According to HISS+SOC, Sc2Nb2Fe2Si3Ge in #8 (remark: doubtful: it includes the strain energy of another functional's geometry) has an excess enthalpy over a mechanical mixture of C2/m ScNbFeSi2 and C2/m ScNbFeGe2 of 33.00 meV atom⁻¹.